DFT results

a-In–Ga–Zn–O with cation ratio In:Ga:Zn = 1:4:1, H atom (neighbours Zn at 1.68 Å (which has 4 O), Ga at 1.73 Å (3 O); nearest O at 2.42 and 2.50 Å) at an O vacancy holding one H (charge -1; as H on metal; the missing O was bonded to 2 Ga and 1 Zn; nearest metals Ga at 1.5 Å, Ga at 1.5 Å, Zn at 2.1 Å, Zn at 3.5 Å and Zn at 3.6 Å) / HSE06 on r2SCAN geometries (remark: such values missed their lab check, which had only other elements; a learned potential made the glass; metals trap two of the electrons, and in HSE06 such forms are almost never as stable as charge +1) / NQCC C_Q for ²H: 0.060 MHz / asymmetry ηQ of the quadrupole coupling tensor: 0.44
Pca2_1 Hf0.5Zr0.5O2 (010) slab in vacuum (6 cation layers), polar axis c, alternating Hf and Zr cation planes, 2×1 surface supercell, unpassivated, 2 Y_Hf + 1 V_O per 53 Å² cell, dopants in the middle layers / r2SCAN+rVV10 (remark: not checked against measurements) / mean change on doping in the bond vectors of cation layer 1, counted from the surface, mean of both faces: 0.16 Å / mean change on doping in the bond vectors of cation layer 2, counted from the surface, mean of both faces: 0.41 Å / mean change on doping in the bond vectors of cation layer 3, counted from the surface, mean of both faces: 0.30 Å
GaAs (space group F-43m, #216), Ni_i at the As core of the perfect 60° dislocation, Burgers vector 1/2⟨110⟩, line along ⟨110⟩, glide plane (111), core structure: glide set, with a 5/7 ring and a single period, one defect per 16.0 Å of line / HSE06 on r2SCAN geometries (remark: not checked against measurements) / lowest-formation-energy charge state in the dislocation core, EF at midgap: 0.00 e / thermodynamically stable defect charge state in bulk, midgap Fermi level: 0.00 e / ε(+1/0) − E_VBM,bulk at the core: 0.68 eV / bulk defect level (+1/0) above Ev: 0.60 eV
crystalline CuBr (space group F-43m), etch reaction CuBr(s) + TMEDA(g) → CuBr(TMEDA)(g) (TMEDA = tetramethylethylenediamine) / rev-vdW-DF2//r2SCAN+rVV10 (remark: only r2SCAN+rVV10 has a lab check's verdict) / energy change of the overall reaction per etched atom: 0.15 eV
monoclinic Hf0.5Zr0.5O2 of space group P21/c doped with La at a 3.12% cation-site fraction and H at a 1.56% anion-site fraction, σ = 0, single SQS configuration, Zr16Hf15LaO63H / HSE06 on r2SCAN+rVV10 geometries (remark: not checked against measurements) / top of the occupied states relative to that of the polar Pca2_1 phase, anion-aligned: 0.03 eV / CBM relative to the polar Pca21 phase's CBM, anion-aligned: -0.21 eV
aqueous conversion of [Bi(CH3N5)2(OH)2(H2O)]⁺ (roughly square pyramidal, singlet, ligand bound by 2 ring N, protonated at ring N ×2) to [Bi(CH3N5)2(OH)2]⁺ (seesaw, singlet, ligand bound by 2 ring N, protonated at ring N ×2), balanced by liquid water; ligand, in any protonation state: 5-aminotetrazolate / LC-ωPBE-D3(BJ)/SMD//B3LYP-D4 with no outer waters (remark: not checked against measurements) / standard Gibbs free energy change at 25 °C: -10.7 kJ mol⁻¹
single niobium atom on free-standing graphene with a divacancy whose 4 rim atoms alternate N, O, N, ... / r2SCAN+rVV10 (remark: not checked against measurements; leaving the opening costs more) / energy barrier for passing through the monolayer from its lowest-energy site: 2.88 eV
Ir(111) with 0.25 ML of O in fcc hollows, (2×2), band of the C-H stretch of CH bonded to two C, Ir and Pt (mixed with the symmetric C-H stretch of CH3 bonded to Pt; one mode per cell) at the reacting site after the step Pt(MeCp)Me3 → C9H15Pt* + H* (Pt(MeCp)Me3 dissociates at a C-H bond of the ring's methyl), 1.0 nm² supercell / rev-vdW-DF2 (remark: not checked against measurements; the product may have lower forms) / IR intensity per cell from the dynamic dipole normal to the surface: 5.1 km/mol
Bi_2 adsorbed on 4H-SiC(0001) precovered with 1 ML of H (one atop each topmost Si), lowest-lying isomer found, unreacted with the support / HSE06+D3(BJ)//r2SCAN+rVV10 (remark: the same calculation in r2SCAN+rVV10 missed its lab check; rests on an intact structure that is metastable against reacting with the surface) / island binding energy per atom with respect to well-separated adatoms (> 0 if bound): 1.11 eV / E_detach (one atom to an isolated adatom): 2.23 eV
clean Ge(111)-(2×2) with adatoms, reaction Si4H10(g) → Si2H5* + Si2H5* (dissociative adsorption; Si2H5 goes to the Ge rest atom and Si2H5 to the Ge adatom) at an adatom and the nearest rest atom (bare Ge and bare Ge), surface cell area 1.66 nm² / r2SCAN+rVV10 / d(Si–Ge) in the product (shorter of the two new bonds): 2.38 Å / product Si–Ge distance for the longer of the two bonds formed in the reaction: 2.41 Å
zinc-blende GaP (space group F-43m), Pt on Ga's site, charge -2, spin 1/2, about Cs symmetry, nucleus: P with 3 Ga at 2.31 to 2.32 Å and 1 Pt at 2.33 Å, 2.33 Å from the atom with the most spin / DFT-HSE06 (remark: the isotropic part lacks core polarization) / ³¹P isotropic hyperfine interaction a_iso: -14.6 MHz / ³¹P anisotropic hyperfine coupling constant b (A∥ = a + 2b): 4.67 MHz
a-In–Ga–Zn–O with cation ratio In:Ga:Zn = 2:1:3, Zn atom (bonded to 4 O; 3.00 Å from the defect) (the lower in shift of 2 such) at interstitial H (charge -1; as a hydroxyl; nearest metals In at 2.5 Å, In at 2.5 Å, Zn at 2.9 Å, In at 2.9 Å and Zn at 3.0 Å) / DFT-r2SCAN (remark: not checked against measurements; a learned potential made the glass; metals trap two of the electrons, and in HSE06 such forms are almost never as stable as charge +1; includes a lasting rearrangement of the glass; without the cell's charged background, about 0.2 eV higher per unit of positive charge; with the core hole its sign may differ) / initial-state Zn 1s core-level shift (CLS) from the mean Zn binding energy in the defect-free film: -0.09 eV / Zn 1s binding energy shift without final-state effects, relative to the same atom in the absence of the defect: -0.01 eV
Mo2N (space group I41/amd, #141), interstitial Pt diffusion / optB86b-vdW on r2SCAN geometries (remark: not checked against measurements; the host's order may not be its lowest; the perfect host can distort, which makes this less sure; a lower, disordered structure isn't counted) / migration energy for three-dimensional diffusion: 2.38 eV / solution energy at the highest saddle point, relative to bulk Pt: 6.54 eV
β-Si3N4(0001) covered with NH2 (6.0 nm⁻²) and NH (6.0 nm⁻²), band of the bend of NH bonded to two Si (the 3rd highest in wavenumber of 3 such; one mode per cell) at the reacting site after the step N-H* + HfI4 → N-HfI3* + HI, 1.5 nm² supercell / r2SCAN+rVV10 (remark: the product may have lower forms) / contrib. of named motion to band: 54 %
wurtzite ZnO (space group P63mc), Al on Zn's site, charge +1, C3v symmetry, local vibrational mode: the 2nd highest of 5, mainly a stretch of O-Al / DFT-r2SCAN / fraction of the mode's kinetic energy on an O atom 1.79 Å from the defect's Al (largest fraction among 4 such atoms): 0.40 / fractional contribution of the defect's aluminum atom to the kinetic energy of the mode: 0.38 / kinetic energy distribution (KED) fraction for the 2nd most contributing of 4 O atoms located 1.79 Å from the defect Al: 0.06 / fractional contribution to the mode's kinetic energy from the 3rd largest contributor of 4 oxygen atoms 1.79 Å from the defect's aluminum: 0.05 / mode kinetic energy fraction on the 4th largest contributor of the 4 O neighbours 1.79 Å from the defect's Al: 0.05 / vibration angle of the defect's Al atom with respect to the c-axis: 1 °
CaCuSn (space group Imm2, #44), DFT-r2SCAN optimised structure, a0 < c0 < b0 / DFT-HSE06 / average Fermi velocity: 6.20 ×10⁵ m/s